Relaxed structures from a DFT study of interstitial O near the interface of SiO2 on the polar faces of GaN

They can include metastable forms and reference structures, such as a clean host or a free molecule. Learned potentials proposed many of the starting structures, and made any amorphous part.

A periodic cell (Ga79H6N75O74Si33, charge +1, net moment 1 μB), relaxed in r2SCAN:
267
Lattice="11.4786 0 0 -0.4415 11.4701 0 0.483 -0.349 25.1699" pbc="T T T"
N 2.308 8.843 0.427
N 8.459 7.198 0.506
N 4.596 11.109 0.59
N 9.381 4.179 0.703
N 6.248 4.882 0.738
N 3.225 5.733 0.71
N 0.122 6.478 0.703
N 5.412 8.008 0.679
N 1.899 0.451 0.831
N 1.018 3.471 0.826
N 10.718 9.546 0.804
N 7.717 10.348 0.832
N 10.319 1.183 0.907
N 7.199 1.924 0.9
N 4.108 2.72 0.957
Ga 10.254 7.724 1.24
Ga 4.075 9.345 1.204
Ga 3.725 0.878 1.331
Ga 11.13 4.737 1.338
Ga 8.01 5.432 1.253
Ga 1.883 7.06 1.252
Ga 7.197 8.543 1.313
Ga 1.035 10.082 1.298
Ga 6.757 0.106 1.363
Ga 8.98 2.426 1.429
Ga 2.766 3.998 1.426
Ga 4.997 6.203 1.363
Ga 0.584 1.703 1.459
Ga 5.875 3.189 1.509
Ga 9.459 10.867 1.452
N 8.051 5.498 3.249
N 1.899 7.04 3.243
N 10.252 7.758 3.235
N 4.094 9.313 3.214
N 6.753 0.11 3.331
N 3.692 0.886 3.32
N 11.155 4.717 3.303
N 4.986 6.253 3.31
N 7.188 8.532 3.273
N 1.027 10.061 3.266
N 0.618 1.675 3.381
N 8.959 2.425 3.411
N 5.861 3.194 3.429
N 2.766 3.976 3.363
N 9.422 10.806 3.377
Ga 1.931 0.363 3.942
Ga 10.339 1.117 3.921
Ga 9.381 4.264 3.918
Ga 3.216 5.768 3.942
Ga 0.125 6.514 3.894
Ga 8.505 7.262 3.929
Ga 5.413 8.046 3.914
Ga 2.353 8.808 3.918
Ga 10.754 9.518 3.925
Ga 7.16 1.888 3.969
Ga 4.078 2.676 3.992
Ga 1.002 3.468 3.98
Ga 6.311 4.997 3.976
Ga 7.639 10.309 3.951
Ga 4.547 11.071 3.95
N 1.921 0.361 5.904
N 10.36 1.087 5.86
N 7.171 1.919 5.934
N 0.99 3.451 5.922
N 9.366 4.248 5.899
N 6.299 5.001 5.933
N 3.226 5.755 5.895
N 0.126 6.5 5.876
N 8.502 7.273 5.9
N 5.427 8.047 5.894
N 2.357 8.816 5.887
N 10.763 9.526 5.884
N 7.64 10.326 5.92
N 4.562 11.087 5.924
N 4.074 2.69 5.95
Ga 9.002 2.395 6.16
Ga 0.626 1.652 6.529
Ga 11.143 4.716 6.53
Ga 1.904 7.03 6.499
Ga 10.273 7.77 6.53
Ga 9.43 10.782 6.509
Ga 6.767 0.132 6.569
Ga 3.666 0.886 6.551
Ga 5.848 3.224 6.559
Ga 2.742 3.991 6.554
Ga 8.039 5.513 6.594
Ga 4.975 6.274 6.574
Ga 7.184 8.55 6.566
Ga 4.115 9.308 6.564
Ga 1.025 10.066 6.563
O 9.33 2.035 8.023
N 1.917 7.042 8.432
N 6.761 0.163 8.539
N 3.67 0.9 8.511
N 0.695 1.64 8.503
N 5.743 3.274 8.512
N 2.663 4.022 8.502
N 11.108 4.701 8.485
N 4.962 6.29 8.544
N 10.258 7.76 8.491
N 7.172 8.603 8.538
N 4.119 9.315 8.544
N 9.459 10.71 8.476
N 7.974 5.6 8.567
N 1.021 10.078 8.552
N 8.548 2.798 8.814
Ga 10.513 0.929 9.043
Ga 0.166 6.51 9.014
Ga 3.972 2.745 9.084
Ga 2.337 8.784 9.147
Ga 4.539 11.11 9.14
Ga 1.968 0.364 9.243
Ga 0.94 3.448 9.208
Ga 9.366 4.479 9.248
Ga 3.194 5.775 9.188
Ga 8.482 7.354 9.213
Ga 5.446 8.039 9.217
Ga 10.775 9.472 9.219
Ga 7.672 10.367 9.185
Ga 6.888 1.939 9.258
Ga 6.222 5.013 9.266
N 10.203 1.2 10.85
N 0.206 6.522 10.881
N 3.952 2.768 10.972
N 3.204 5.769 11.112
N 2.359 8.801 11.097
N 7.721 10.393 11.134
N 4.514 11.155 11.127
N 7.047 1.969 11.167
N 0.865 3.43 11.232
N 9.339 4.266 11.151
N 8.49 7.299 11.19
N 5.47 8.064 11.241
N 1.911 0.409 11.289
N 6.19 4.97 11.28
N 10.779 9.492 11.259
Ga 4.108 9.345 11.513
Ga 8.882 2.442 11.635
Ga 0.409 1.574 11.735
Ga 11.105 4.863 11.676
Ga 10.333 7.601 11.702
Ga 9.518 10.913 11.69
Ga 6.768 0.16 11.755
Ga 3.727 1.054 11.772
Ga 5.661 3.154 11.807
Ga 2.688 4.009 11.817
Ga 7.973 5.497 11.825
Ga 1.878 7.008 11.802
Ga 7.251 8.637 11.912
Ga 1.087 10.038 11.932
Ga 4.885 6.286 11.979
O 10.614 6.098 13.088
O 10.96 0.372 13.159
O 4.839 2.056 13.241
H 2.691 3.957 13.342
H 1.66 6.948 13.309
O 8.931 2.002 13.392
O 6.614 -0.169 13.484
O 8.153 5.382 13.606
O 7.4 8.947 13.702
O 1.476 9.803 13.673
O 4.792 6.38 13.799
Si 9.813 0.96 14.243
Si 9.588 5.624 14.278
Si 7.071 10.363 14.433
O 8.507 11.137 14.719
Si 4.941 2.443 14.849
O 6.044 3.657 14.877
O 10.122 4.265 14.94
O 3.162 8.097 14.896
Si 2.394 9.519 14.957
O 3.563 10.658 14.965
Si 3.926 6.69 15.134
O 2.81 5.506 15.335
O 9.633 6.853 15.323
O 3.492 2.931 15.362
O 10.568 1.71 15.451
O 0.963 3.534 15.673
O 6.117 10.26 15.75
O 5.433 1.218 15.767
Si 10.878 3.235 15.931
Si 2.474 4.047 15.95
Si 4.743 11.096 15.999
O 7.37 5.862 16.057
Si 6.765 4.337 16.174
O 1.544 9.591 16.314
O 4.783 6.812 16.543
Si 8.514 6.97 16.474
O 7.888 3.308 16.705
O 8.183 8.549 16.674
O 10.506 9.886 16.854
O 5.603 4.464 17.301
O 10.333 3.382 17.464
O 2.59 4.126 17.534
Si 0.495 9.602 17.518
Si 9.031 9.672 17.502
O 4.223 10.814 17.499
O 8.127 11.001 17.683
Si 5.256 5.956 17.864
O 9.109 6.499 17.9
Si 8.806 3.223 18.051
O 0.522 8.166 18.291
O 0.905 10.795 18.554
O 6.587 6.448 18.698
O 8.573 1.841 18.831
Si 2.734 4.879 18.938
O 4.043 5.842 18.917
Si 4.881 -0.17 19.03
Si 8.016 0.335 18.997
O 9.392 9.219 19.022
O 6.425 0.283 19.14
O 8.337 4.38 19.094
Si 8.118 5.989 19.082
O 1.444 5.808 19.229
O 3.993 1.165 19.289
Si 0.981 7.314 19.596
O 2.916 3.671 19.973
O 4.04 10.048 20.006
Si 1.201 -0.126 20.081
O 2.255 8.069 20.24
O 1.643 1.419 20.287
Si 3.127 2.109 20.294
O 8.156 11.102 20.344
Si 9.436 10.121 20.377
O 8.579 6.634 20.48
O 10.706 11.107 20.522
O 11.219 7.16 20.647
Si 2.88 9.388 20.939
O 1.708 10.495 21.073
Si 9.762 7.379 21.302
O 9.462 8.963 21.491
O 3.961 2.197 21.675
O 5.364 0.037 22.31
O 3.263 8.931 22.46
Si 4.843 1.47 22.795
O 9.677 6.75 22.823
O 5.74 8.947 23.395
O 4.926 4.46 23.496
O 11.072 4.569 23.543
O 1.137 7.631 23.49
O 6.057 2.228 23.574
O 9.771 2.212 23.625
O 8.374 4.413 23.634
O 2.331 5.022 23.556
O 6.976 6.544 23.647
O 1.126 1.174 23.727
O 7.792 -0.256 23.795
O 4.277 6.9 23.791
O 8.316 8.618 23.829
Si 2.303 8.686 23.762
O 9.916 10.636 23.83
Ga 5.605 10.688 23.753
O 3.712 1.01 23.939
Ga 0.768 5.887 23.905
Si 8.532 7.032 23.932
O 1.639 10.179 23.865
Si 9.796 3.754 24.042
Ga 6.61 3.998 23.95
Ga 10.86 0.879 24.088
Si 3.781 5.37 24.078
Si 5.739 7.546 24.073
Si 2.321 0.258 24.238
Si 8.444 10.153 24.229
H 7.658 1.548 25.042
H 1.518 3.082 24.971
H 11.156 9.307 24.956
H 4.67 2.398 25.111

A periodic cell (Ga79H6N75O74Si33, charge +2), relaxed in r2SCAN:
267
Lattice="11.4786 0 0 -0.4415 11.4701 0 0.483 -0.349 25.1699" pbc="T T T"
N 2.307 8.846 0.425
N 8.458 7.204 0.506
N 4.596 11.113 0.594
N 9.38 4.184 0.705
N 6.247 4.889 0.737
N 3.226 5.735 0.709
N 0.121 6.481 0.701
N 5.409 8.013 0.677
N 1.898 0.454 0.832
N 1.016 3.474 0.83
N 10.716 9.55 0.809
N 7.716 10.352 0.835
N 10.318 1.187 0.911
N 7.199 1.929 0.901
N 4.105 2.721 0.95
Ga 10.254 7.727 1.24
Ga 4.072 9.347 1.206
Ga 3.722 0.881 1.336
Ga 11.13 4.742 1.339
Ga 8.012 5.44 1.255
Ga 1.88 7.063 1.25
Ga 7.196 8.547 1.314
Ga 1.033 10.084 1.301
Ga 6.759 0.11 1.368
Ga 8.981 2.432 1.43
Ga 2.764 4 1.427
Ga 4.996 6.211 1.366
Ga 0.583 1.707 1.462
Ga 5.873 3.193 1.505
Ga 9.458 10.872 1.455
N 1.899 7.044 3.243
N 10.252 7.762 3.237
N 4.093 9.317 3.216
N 6.752 0.114 3.334
N 3.691 0.89 3.323
N 11.155 4.723 3.306
N 8.05 5.503 3.25
N 4.984 6.257 3.312
N 7.187 8.536 3.275
N 1.027 10.065 3.268
N 0.616 1.678 3.388
N 8.957 2.432 3.417
N 5.859 3.199 3.426
N 2.767 3.979 3.365
N 9.421 10.812 3.384
Ga 1.93 0.366 3.945
Ga 10.335 1.124 3.92
Ga 9.381 4.273 3.917
Ga 3.215 5.771 3.942
Ga 0.125 6.52 3.894
Ga 8.505 7.268 3.929
Ga 5.413 8.05 3.916
Ga 2.352 8.811 3.919
Ga 10.753 9.521 3.926
Ga 7.157 1.892 3.968
Ga 4.077 2.679 3.994
Ga 1.002 3.473 3.982
Ga 6.309 5.001 3.975
Ga 7.636 10.312 3.954
Ga 4.546 11.074 3.952
N 1.918 0.365 5.907
N 10.354 1.095 5.871
N 7.172 1.923 5.936
N 0.991 3.455 5.925
N 9.367 4.257 5.901
N 6.297 5.004 5.933
N 3.226 5.758 5.897
N 0.127 6.506 5.879
N 8.502 7.279 5.902
N 5.426 8.049 5.897
N 2.357 8.82 5.89
N 10.763 9.532 5.887
N 7.639 10.329 5.923
N 4.562 11.091 5.927
N 4.076 2.693 5.953
Ga 8.997 2.409 6.149
Ga 0.628 1.657 6.532
Ga 11.146 4.723 6.529
Ga 1.905 7.034 6.499
Ga 10.272 7.775 6.53
Ga 9.427 10.782 6.511
Ga 6.767 0.135 6.572
Ga 3.666 0.889 6.552
Ga 5.85 3.227 6.559
Ga 2.744 3.994 6.554
Ga 8.036 5.52 6.591
Ga 4.974 6.278 6.574
Ga 7.183 8.553 6.567
Ga 4.115 9.312 6.566
Ga 1.025 10.069 6.565
O 9.341 2.049 8.042
N 1.92 7.045 8.437
N 6.766 0.166 8.542
N 3.671 0.903 8.512
N 0.694 1.642 8.506
N 5.757 3.274 8.516
N 2.67 4.022 8.506
N 11.113 4.705 8.487
N 4.962 6.291 8.549
N 10.258 7.765 8.495
N 7.172 8.604 8.54
N 4.122 9.318 8.547
N 9.458 10.71 8.479
N 7.968 5.61 8.566
N 1.023 10.082 8.557
N 8.555 2.805 8.808
Ga 0.168 6.515 9.011
Ga 10.526 0.915 9.06
Ga 3.977 2.741 9.087
Ga 2.342 8.788 9.147
Ga 4.543 11.113 9.144
Ga 0.943 3.448 9.21
Ga 9.364 4.485 9.23
Ga 3.194 5.775 9.186
Ga 8.483 7.361 9.217
Ga 5.447 8.042 9.221
Ga 10.779 9.473 9.226
Ga 7.671 10.368 9.191
Ga 1.973 0.365 9.252
Ga 6.904 1.937 9.265
Ga 6.223 5.016 9.27
N 10.211 1.193 10.86
N 0.206 6.523 10.881
N 3.959 2.769 10.974
N 9.335 4.258 11.139
N 3.202 5.773 11.12
N 2.362 8.804 11.099
N 7.725 10.39 11.138
N 4.518 11.156 11.129
N 7.051 1.967 11.175
N 0.869 3.427 11.237
N 8.491 7.296 11.194
N 5.47 8.065 11.242
N 1.918 0.411 11.295
N 6.189 4.97 11.279
N 10.781 9.49 11.263
Ga 4.112 9.348 11.521
Ga 8.886 2.431 11.639
Ga 11.11 4.857 11.67
Ga 10.332 7.601 11.706
Ga 9.52 10.908 11.705
Ga 6.77 0.155 11.761
Ga 3.735 1.054 11.783
Ga 0.413 1.568 11.751
Ga 5.667 3.154 11.815
Ga 2.693 4.006 11.811
Ga 7.968 5.498 11.82
Ga 1.878 7.016 11.786
Ga 7.251 8.636 11.916
Ga 1.087 10.041 11.937
Ga 4.891 6.289 11.982
O 10.619 6.077 13.081
O 10.968 0.368 13.166
O 4.842 2.046 13.239
H 2.705 3.958 13.339
H 1.642 6.956 13.301
O 8.939 1.996 13.396
O 6.612 -0.182 13.488
O 8.165 5.342 13.594
O 7.398 8.936 13.705
O 1.467 9.793 13.675
O 4.804 6.371 13.798
Si 9.817 0.952 14.251
Si 9.594 5.601 14.278
Si 7.072 10.351 14.439
O 8.509 11.126 14.712
Si 4.943 2.431 14.851
O 6.046 3.644 14.875
O 10.132 4.249 14.943
O 3.152 8.079 14.869
Si 2.39 9.506 14.955
O 3.565 10.639 14.96
Si 3.925 6.679 15.126
O 2.804 5.493 15.303
O 9.63 6.843 15.306
O 3.491 2.922 15.352
O 10.569 1.697 15.462
O 0.968 3.517 15.679
O 5.427 1.204 15.766
O 6.116 10.249 15.753
Si 10.882 3.222 15.942
Si 2.475 4.039 15.944
O 7.37 5.856 16.038
Si 4.739 11.081 16
Si 6.768 4.329 16.17
O 1.547 9.57 16.314
O 4.769 6.802 16.538
Si 8.513 6.963 16.463
O 7.893 3.305 16.703
O 8.185 8.543 16.661
O 10.506 9.876 16.851
O 5.605 4.461 17.296
O 10.336 3.376 17.471
O 2.605 4.146 17.523
Si 0.495 9.592 17.517
Si 9.031 9.664 17.497
O 4.214 10.798 17.497
O 8.127 10.994 17.677
Si 5.259 5.953 17.862
O 9.111 6.489 17.886
Si 8.806 3.218 18.053
O 0.522 8.161 18.295
O 0.907 10.787 18.547
O 6.593 6.449 18.684
O 8.572 1.834 18.829
Si 2.74 4.887 18.935
O 4.053 5.844 18.923
Si 4.877 -0.17 19.023
Si 8.012 0.329 18.988
O 9.385 9.208 19.017
O 6.42 0.284 19.127
O 8.335 4.376 19.093
Si 8.123 5.985 19.075
O 1.45 5.811 19.234
O 3.987 1.166 19.274
Si 0.982 7.314 19.601
O 2.915 3.669 19.961
O 4.038 10.063 20.021
Si 1.189 -0.128 20.069
O 1.626 1.42 20.263
Si 3.109 2.105 20.27
O 2.253 8.073 20.252
O 8.145 11.092 20.337
Si 9.426 10.114 20.369
O 8.583 6.63 20.474
O 10.696 11.102 20.511
O 11.222 7.159 20.653
Si 2.87 9.398 20.941
O 1.7 10.507 21.073
Si 9.761 7.378 21.298
O 9.456 8.96 21.489
O 3.928 2.177 21.666
O 5.428 0.067 22.305
O 3.259 8.961 22.471
Si 4.822 1.475 22.78
O 9.677 6.755 22.825
O 5.728 8.951 23.395
O 4.929 4.461 23.488
O 11.077 4.562 23.542
O 1.144 7.623 23.482
O 9.762 2.21 23.635
O 6.022 2.26 23.559
O 8.381 4.418 23.627
O 2.331 5.011 23.559
O 6.976 6.542 23.65
O 1.129 1.185 23.733
O 7.787 -0.248 23.804
O 4.284 6.892 23.779
O 8.302 8.623 23.829
Si 2.292 8.692 23.763
O 9.915 10.64 23.833
Ga 5.602 10.687 23.775
O 3.721 0.961 23.92
Ga 0.767 5.884 23.9
Si 8.534 7.039 23.931
O 1.604 10.174 23.874
Si 9.8 3.754 24.043
Ga 6.623 4.043 23.952
Ga 10.86 0.882 24.088
Si 3.776 5.37 24.081
Si 5.74 7.549 24.072
Si 2.31 0.25 24.239
Si 8.443 10.158 24.231
H 7.672 1.55 25.044
H 1.514 3.084 24.975
H 11.154 9.314 24.961
H 4.666 2.4 25.104

A periodic cell (Ga79H6N75O74Si33, charge +2), relaxed in r2SCAN:
267
Lattice="11.4786 0 0 -0.4415 11.4701 0 0.483 -0.349 25.1699" pbc="T T T"
N 2.313 8.844 0.426
N 8.468 7.199 0.502
N 4.605 11.109 0.596
N 9.395 4.177 0.692
N 6.259 4.883 0.739
N 3.233 5.73 0.702
N 0.132 6.478 0.691
N 5.417 8.011 0.668
N 1.904 0.455 0.839
N 1.03 3.458 0.829
N 10.721 9.558 0.814
N 7.732 10.357 0.837
N 10.333 1.174 0.887
N 7.203 1.918 0.874
N 4.117 2.715 0.948
Ga 8.028 5.43 1.245
Ga 1.89 7.06 1.246
Ga 10.269 7.731 1.223
Ga 4.08 9.344 1.205
Ga 3.729 0.876 1.339
Ga 11.149 4.734 1.319
Ga 7.203 8.552 1.298
Ga 1.039 10.084 1.305
Ga 6.768 0.108 1.376
Ga 8.988 2.411 1.392
Ga 2.777 3.993 1.423
Ga 5.003 6.209 1.35
Ga 0.578 1.697 1.482
Ga 5.888 3.177 1.496
Ga 9.468 10.88 1.48
N 1.908 7.041 3.241
N 10.271 7.771 3.223
N 4.101 9.313 3.215
N 6.76 0.118 3.341
N 3.691 0.886 3.326
N 11.186 4.717 3.284
N 8.075 5.486 3.262
N 4.989 6.26 3.298
N 7.19 8.54 3.261
N 1.034 10.064 3.275
N 0.598 1.669 3.408
N 8.963 2.403 3.353
N 5.878 3.179 3.417
N 2.789 3.972 3.361
N 9.43 10.83 3.409
Ga 9.425 4.196 3.862
Ga 6.298 4.986 3.922
Ga 3.221 5.768 3.937
Ga 0.132 6.516 3.881
Ga 8.522 7.287 3.874
Ga 5.421 8.05 3.912
Ga 2.359 8.81 3.92
Ga 10.758 9.532 3.935
Ga 1.926 0.368 3.953
Ga 10.307 1.15 4.004
Ga 7.202 1.895 3.992
Ga 4.098 2.67 3.993
Ga 1.025 3.461 3.976
Ga 7.645 10.315 3.959
Ga 4.554 11.074 3.952
N 9.445 4.176 5.817
N 1.913 0.369 5.915
N 7.188 1.918 5.942
N 1.031 3.443 5.916
N 6.306 5 5.901
N 3.24 5.758 5.897
N 0.129 6.51 5.873
N 8.514 7.294 5.868
N 5.434 8.044 5.901
N 2.36 8.818 5.893
N 10.759 9.537 5.9
N 7.643 10.32 5.925
N 4.559 11.083 5.924
N 10.311 1.137 5.958
N 4.106 2.688 5.956
Ga 8.116 5.471 6.203
Ga 8.963 2.414 6.509
Ga 2.776 3.983 6.546
Ga 11.188 4.712 6.497
Ga 1.909 7.033 6.495
Ga 10.276 7.779 6.533
Ga 9.427 10.799 6.538
Ga 6.763 0.129 6.566
Ga 3.666 0.885 6.551
Ga 0.615 1.655 6.554
Ga 5.88 3.219 6.562
Ga 4.991 6.275 6.572
Ga 7.186 8.553 6.57
Ga 4.118 9.309 6.571
Ga 1.026 10.072 6.568
O 8.414 5.118 8.1
N 8.953 2.362 8.449
N 1.9 7.047 8.437
N 6.757 0.171 8.53
N 3.651 0.893 8.51
N 0.627 1.651 8.523
N 5.858 3.251 8.524
N 2.753 4.001 8.502
N 11.221 4.682 8.46
N 10.237 7.783 8.503
N 7.16 8.633 8.548
N 9.442 10.772 8.499
N 4.942 6.296 8.561
N 4.122 9.319 8.553
N 1.019 10.084 8.554
Ga 10.311 1.1 9.024
N 7.691 5.822 8.986
Ga 0.134 6.51 9.013
Ga 4.062 2.699 9.079
Ga 2.336 8.796 9.147
Ga 4.55 11.131 9.141
Ga 1.923 0.381 9.24
Ga 7.17 1.963 9.158
Ga 1.044 3.42 9.199
Ga 9.61 3.976 9.168
Ga 3.154 5.778 9.183
Ga 5.444 8.049 9.239
Ga 10.767 9.535 9.226
Ga 7.663 10.403 9.188
Ga 8.516 7.525 9.338
Ga 6.022 4.945 9.425
N 10.234 1.19 10.9
N 0.215 6.531 10.879
N 3.991 2.757 10.966
N 9.357 4.216 11.036
N 7.121 1.975 11.106
N 3.22 5.776 11.117
N 2.372 8.808 11.099
N 7.737 10.384 11.14
N 4.537 11.157 11.126
N 0.904 3.429 11.229
N 1.93 0.41 11.293
N 8.516 7.327 11.278
N 5.479 8.056 11.26
N 10.792 9.492 11.267
N 6.156 4.946 11.376
Ga 4.123 9.354 11.516
Ga 11.116 4.851 11.634
Ga 6.797 0.173 11.732
Ga 0.43 1.563 11.743
Ga 8.917 2.414 11.693
Ga 10.369 7.607 11.75
Ga 9.537 10.915 11.711
Ga 3.743 1.043 11.77
Ga 5.707 3.098 11.824
Ga 2.724 3.996 11.8
Ga 7.999 5.465 11.759
Ga 1.889 7.019 11.777
Ga 1.095 10.046 11.935
Ga 4.887 6.294 12.042
Ga 7.244 8.657 11.96
O 10.647 6.036 13.078
O 10.973 0.353 13.199
O 4.857 2.029 13.237
H 2.768 3.988 13.33
H 1.688 6.95 13.297
O 6.649 -0.127 13.473
O 8.959 2.017 13.45
O 8.206 5.255 13.532
O 7.37 8.96 13.739
O 1.455 9.772 13.672
O 4.783 6.412 13.845
Si 9.835 0.947 14.283
Si 9.598 5.57 14.262
Si 7.065 10.392 14.449
Si 4.937 2.433 14.846
O 8.508 11.136 14.751
O 6.04 3.643 14.873
O 3.109 8.084 14.934
O 3.551 10.646 14.949
O 10.139 4.253 14.989
Si 2.367 9.521 14.967
Si 3.897 6.693 15.172
O 3.48 2.928 15.326
O 2.787 5.494 15.328
O 9.59 6.845 15.253
O 10.587 1.689 15.496
O 0.969 3.515 15.722
O 6.095 10.277 15.749
O 5.405 1.215 15.778
Si 10.884 3.215 15.977
Si 2.478 4.034 15.962
O 7.346 5.858 16.003
Si 4.714 11.093 16.002
Si 6.761 4.331 16.167
O 1.519 9.63 16.317
Si 8.495 6.958 16.433
O 4.744 6.807 16.58
O 7.891 3.316 16.706
O 8.171 8.535 16.658
O 10.481 9.884 16.856
O 5.603 4.462 17.298
O 10.331 3.36 17.503
O 2.652 4.122 17.538
Si 0.471 9.616 17.522
Si 9.005 9.66 17.498
O 4.183 10.805 17.497
O 8.092 10.982 17.683
O 9.1 6.465 17.849
Si 5.254 5.944 17.885
Si 8.793 3.212 18.063
O 0.52 8.179 18.29
O 0.873 10.807 18.56
O 6.595 6.448 18.686
O 8.544 1.826 18.832
Si 2.739 4.877 18.948
Si 4.845 -0.159 19.021
Si 7.981 0.323 18.992
O 4.064 5.817 18.963
O 9.367 9.206 19.018
O 6.388 0.29 19.128
O 8.328 4.372 19.103
Si 8.127 5.981 19.06
O 1.447 5.816 19.196
O 3.954 1.177 19.271
Si 0.983 7.316 19.585
O 2.866 3.668 19.991
O 4.007 10.078 20.021
Si 1.16 -0.132 20.09
O 2.261 8.058 20.242
O 1.612 1.408 20.309
Si 3.089 2.105 20.29
O 8.111 11.08 20.34
Si 9.401 10.113 20.371
O 8.597 6.632 20.452
O 10.662 11.113 20.521
O 11.228 7.162 20.645
Si 2.852 9.39 20.939
O 1.657 10.471 21.079
Si 9.765 7.378 21.288
O 9.448 8.956 21.488
O 3.937 2.176 21.668
O 5.429 0.059 22.305
O 3.255 8.955 22.467
Si 4.832 1.471 22.78
O 9.678 6.752 22.814
O 5.733 8.949 23.384
O 4.939 4.457 23.489
O 11.084 4.564 23.528
O 2.34 5.011 23.547
O 1.144 7.626 23.483
O 9.781 2.205 23.624
O 6.036 2.251 23.555
O 8.389 4.411 23.622
O 6.983 6.539 23.644
O 1.145 1.185 23.722
O 7.798 -0.255 23.797
O 4.29 6.89 23.775
O 8.307 8.62 23.839
Si 2.295 8.692 23.764
O 9.926 10.631 23.815
Ga 5.613 10.684 23.773
O 3.733 0.962 23.926
Ga 6.632 4.031 23.947
Ga 0.777 5.882 23.888
Si 8.541 7.035 23.925
O 1.615 10.175 23.882
Si 9.811 3.75 24.03
Ga 10.878 0.872 24.07
Si 3.784 5.367 24.073
Si 5.746 7.547 24.063
Si 2.321 0.253 24.245
Si 8.457 10.158 24.231
H 7.657 1.527 25.018
H 1.531 3.049 24.975
H 11.152 9.338 24.967
H 4.676 2.39 25.102
